DFT results

formula & symmetry & case & theory & remark & result \\
\hline
CoCu$_{6}$Al$_{7}$ & P2/m & biaxial ε$_{∥}$ = -0.75%, (001) plane & DFT-r2SCAN & - & longest Cu–X distance (X = first-shell neighbor) 3.057 angstrom; out-of-plane strain normal to (001) 0.964 % \\
ordered LaLiSi$_{0.25}$Ge$_{0.75}$ & C2 & using the La$_{4}$Zn$_{4}$SiGe$_{3}$ cell parameters & HSE12 & - & calculated VBM–CBM gap 0.00 eV \\
Zn4Hg3Se3Te4 & R3m & - & DFT-r2SCAN & - & ΔH$_{f}$ -0.43 eV per atom \\
Pb2YNbO6 & C2/m & +0.8% biaxial strain in the (001) plane & DFT-r2SCAN & - & atomic volume 14.5 Å3/atom \\
PbFe2F6 & P-31m & - & SevenNet-l3i5 (machine-learned potential) & doubtful: it relaxed to a cell whose proportions differ from the given one's by over 8%; without LO-TO splitting & highest-frequency Γ mode without LO–TO splitting 375 cm⁻¹ \\
fluorite-type germanium oxide & - & - & DFT (LDA) & - & density of states within about 0.2 eV of the Fermi energy 0.086 states/eV per atom \\
BaAl$_{2}$ZrO$_{6}$ & R$\bar{3}$ & - & DD-r²SCANH & - & calculated VBM–CBM gap 6.91 eV \\
KTlCa$_{2}$Br$_{6}$ & R3 & - & PET-OMAD-S (machine-learned potential) & - & modulus of rigidity (Hill average) 7.37 GPa; VRH Young's modulus 19.84 GPa; elastic stiffness c11 34.29 GPa; elastic stiffness c12 20.58 GPa; elastic stiffness c13 16.29 GPa; elastic stiffness c33 23.81 GPa \\
Zn$_{3}$P$_{2}$O$_{8}$ & P$\bar{1}$ & uniaxial strain ε = -0.75% along [010] & r²SCAN+D4 & - & conduction-band effective mass 0.43 m0 \\
PdGeSe$_{4}$ & P2/m & - & HSE06+D3(BJ) & doubtful: it includes the strain energy of another functional's geometry & ΔH$_{f}$ -0.26 eV per atom \\
Pt$_{7}$Pd$_{2}$ & P$\bar{3}$1m & - & EAM (force field) & - & lowest zone-center optical phonon frequency (negative if imaginary) 64.51 cm⁻¹ \\
ordered In$_{0.5}$Ga$_{0.5}$P$_{0.5}$As$_{0.5}$ & Pmm2 & - & DFT-HSE06 & - & calculated VBM–CBM gap 1.14 eV \\